Computed values

With DFT-r2SCAN, we obtain for a •N≡Ga3 dangling bond with an added F, near the interface of Si3N4 on polar-face Al0.25Ga0.75N (1.0 Å into the Al0.25Ga0.75N from interface 2, the N face, (000-1), of Al0.25Ga0.75N against Si3N4) (remark: one site in one model; the site was built around H, so may be tight; a lower structure may be missing; a nearby site is lower; a lower state of another sort isn't counted; not checked against measurements) a binding energy of F referenced to interstitial F (6.0 Å into Al0.25Ga0.75N), Fermi energy at the VBM of Al0.25Ga0.75N, positive = bound of 1.98 eV.
With BEEF-vdW on rev-vdW-DF2 geometries, we obtain for an ordered monolayer of the amine C6H7N (R-NH2 → RNH2*, R = phenyl) on ZrO2(-111) (monoclinic, clean surface) (4.51 molecules per nm², 2 per cell) (remark: this kind of calculation missed its lab check; such changes were mostly too negative) a surface-dipole contribution to the work function change on coating (vacuum-level step, no band bending) of -1.60 eV.
With DFT-r2SCAN, we obtain for AlP (F-43m) with Sn on 1.56% of the Al sites (3.8×10²⁰ cm⁻³) (periodic array of neutral dopants, at the undoped r2SCAN lattice, no spin-orbit coupling) (remark: not checked against measurements) a change in VBM energy due to doping, with the host atom cores as reference of -0.019 eV, a valence-band-edge spectral weight after doping of 99 %, a Sn character of the VBM of 0.3 %, an energy shift of the bottom of the conduction band on doping, with the cores of the host atoms lined up of -0.034 eV, a spectral weight PKm(k) of the conduction band edge state of 99 % and a percentage contribution of tin to the conduction band minimum (CBM) of 3.0 %.
Calculations on Si atom adsorption on the (0001) surface of ruthenium (Ru) (P6_3/mmc) (unreconstructed, with the A step (close-packed, with a square microfacet), on the vicinal (01-19) surface with terraces 10.5 Å wide on average, between A and B steps in turn, one Si per 8.1 Å of step, with Si at the step, in an hcp hollow, bonded to 1 Ru of the terrace and 2 Ru of the step's edge) with DFT-PBEsol yield a height h above the ideal (unrelaxed) step edge of 1.55 angstrom, a lateral offset from the unrelaxed step edge toward the lower terrace of -0.76 angstrom and a shortest Si-Ru interatomic distance of 2.32 angstrom.
Calculations on a single-atom Al adsorbate on the S face of unsupported Janus 2H WSSe monolayer with dielectric-dependent range-separated hybrid r2SCAN (remark: depends on the cell's size; a charge is only barely stable; such values missed their lab check) yield an acceptor ionization energy (0/-1) of 2.75 eV, an Ec − ε(0/-1) of 0.01 eV and a defect level ε(0/-1) with respect to the vacuum level of -3.36 eV.
Calculations on a superlattice of alternating (100) layers of anatase TiO2 and SnO2 (3 and 1 cation planes in turn, stress-free) with DFT-PBEsol (remark: not checked against measurements) yield an energy relative to 0.75 anatase TiO2 + 0.25 rutile SnO2 of 120.6 meV per formula unit.
With harmonic transition-state theory on rev-vdW-DF2, we obtain for SiCl2CH3* dissociation to SiClCH3* + Cl* on the Ti5Si3(0001) surface exposing both Si and Ti (remark: this method missed its lab check on barriers; the program warned about an electronic state; no saddle was found on the path) a log10 kf(200 °C) in s⁻¹ of 7.2, a log10 kf(300 °C) in s⁻¹ of 8.5, a log10 kf(400 °C) in s⁻¹ of 9.4 and a log₁₀(k_−1/s⁻¹), reverse step, per site with θ = 1 for each reacting adsorbate, T = 300 °C of -1.8.
With PBEsol ΔSCF on r2SCAN+rVV10 geometries, we obtain for a Cl atom (bonded to Si, and to Al of the surface; Cl-Si 2.09 Å, Cl-surface Al 2.38 Å) of intact adsorbed SiCl4 on AlN(0001) slab with three F adatoms per four first-layer Al atoms (coverage 1.00 per nm²) (remark: not checked against measurements; the slab has an unscreened polarization field; at best metastable, as a reacted form is lower; a bond of the surface opens) a chemical shift ΔEb of the chlorine 2p3/2 binding energy relative to chlorine bonded to silicon in SiCl4 vapour of 0.28 eV.
Calculations on the aqueous cleavage of the Si-O bond of Si(CH3)2-O in the ring Si(CH3)2O(SiH2O)3 (a cluster model of a low-k organosilicate) by F⁻ (3 further explicit waters, etchant at 1 mol/L, associative path) with LC-ωPBE-D3(BJ)/SMD//B3LYP-D4 (remark: this method missed its lab check) yield a Gibbs free energy barrier at 25 °C (largest rise from the reactants or any preceding minimum) of 90.0 kJ/mol and a log10 of the Eyring rate constant per bond (s⁻¹) at 25 °C and 1 M etchant of -3.0.
Calculations on a P_i center in beta-molybdenum disilicide (P6_222) with DFT-HSE06 yield a nearest-neighbour distance dNN of P (neighbour: Si), charge +1 of 2.03 angstrom.
Calculations on O_i-H_i in monoclinic hafnium oxide (P2_1/c) (net spin 1 μB at charge -2 and 0 μB at charge -3, in a metastable form at charge -2) with DD-r2SCAN (remark: one charge is never the lowest (negative U); the pair isn't bound at some charges; the host also self-traps holes; such values missed their lab check) yield a spectral width of the emission at T = 0 K (h⁺ capture, initial q = -3) of 0.57 eV.
Calculations on HfO2:(Sc,V) in the polar Pca2₁ phase, on 6.25% and 6.25% of cation sites respectively (stress-free, one quasi-random Hf28Sc2V2O64 cell, uniform polarization reversal with the polar and spacer layers swapping roles) with DFT-r2SCAN (remark: the same calculation in r2SCAN+rVV10 missed its lab check; another path to the same state is lower; real films switch at far lower fields) yield an intrinsic coercive field for forward switching, from the steepest slope of the energy path of 12.2 MV/cm and an Ec,int from the path's maximum slope, backward direction of 13.9 MV/cm.